Calculated properties

LiNb2O5 in Cmcm, (100) surface by r2SCAN → surface energy σ 0.9 J/m²
y-yttrium disilicate, (011)-oriented surface by r2SCAN → surface energy σ 1.2 J/m²
CuMg2InSe4 in Cm, (11-1) surface by r2SCAN → surface energy σ 0.4 J/m²
PrIn₂Sn in No. 123, (221)-oriented surface by r2SCAN → surface energy σ 0.7 J/m²
Na₂SnTeO₆ in No. 14, (010)-oriented surface by r2SCAN → surface energy σ 1.4 J/m²
SrTb2Se4 in Pnma, (101) surface by r2SCAN → surface energy σ 0.7 J/m²
PtCuIn4 in P4/mmm, (201) surface by r2SCAN → surface energy σ 0.9 J/m²
Sr2Hf3O8 in C2/m, (100) surface by r2SCAN → surface energy σ 0.8 J/m²
Er2(SeO3)3 in P-1, (10-1) surface by r2SCAN → surface energy σ 0.4 J/m²
SrNi₅P₂ in No. 71, (001)-oriented surface by r2SCAN → surface energy σ 1.4 J/m²
Tb2MgNi2Cd2 in Cmmm, (061) surface, no spin by r2SCAN → surface energy σ 1.1 J/m²
Ta₄Ni₉Cu₃ in No. 25, (001)-oriented surface, NSP calculation by r2SCAN → surface energy σ 2.3 J/m²
Sn₃(P₂O₇)₂ in No. 14, (11-1)-oriented surface by r2SCAN → surface energy σ 0.3 J/m²
Mg₂MoO₄ in No. 61, (001)-oriented surface by r2SCAN+U → surface energy σ 1.2 J/m²
Nb5Pd4P4 in I4/m, (100) surface by r2SCAN → surface energy σ 1.7 J/m²
Hf5Si3N in P63/mcm, (11-22) surface by r2SCAN → surface energy σ 2.0 J/m²
GaZr₃N₄ in No. 221, (100)-oriented surface by r2SCAN+rVV10 → surface energy σ 1.4 J/m²
Fe₅Co in No. 65, (001)-oriented surface by r2SCAN → surface energy σ 2.6 J/m²
Ce5Si3 in P63/mcm, (11-20) surface by r2SCAN → surface energy σ 1.1 J/m²
orthorhombic perovskite strontium plumbate, (001)-oriented surface by r2SCAN → surface energy σ 1.0 J/m²
Hf₃AlO in No. 63, (130)-oriented surface by r2SCAN+rVV10 → surface energy σ 1.9 J/m²
Fe₆CoAl in No. 123, (112)-oriented surface by r2SCAN → surface energy σ 2.4 J/m²
Hf₂RuOs in No. 225, (331)-oriented surface by r2SCAN+rVV10 → surface energy σ 3.2 J/m²
BaAuO₂ in No. 12, (021)-oriented surface by r2SCAN → surface energy σ 0.6 J/m²
CaRh₂Ge₂ in No. 139, (103)-oriented surface by r2SCAN → surface energy σ 1.2 J/m²
Cd₂ZnS₃ in No. 44, (010)-oriented surface by r2SCAN → surface energy σ 0.5 J/m²
CaHg₃Sn in No. 221, (221)-oriented surface by r2SCAN → surface energy σ 0.4 J/m²
CdBeS₂ in No. 33, (120)-oriented surface by r2SCAN → surface energy σ 0.5 J/m²
ordered Mg₀.₇₅Cd₀.₂₅Se in No. 31, (210)-oriented surface by r2SCAN+rVV10 → surface energy σ 0.6 J/m²
SrHf2N3 in P-3m1, (0001) surface by r2SCAN → surface energy σ 1.1 J/m²
BaPd3Ag2 in P6/mmm, (21-32) surface by r2SCAN → surface energy σ 1.1 J/m²
Tl₃GdBr₆ in No. 5, (33-1)-oriented surface by r2SCAN+rVV10 → surface energy σ 0.2 J/m²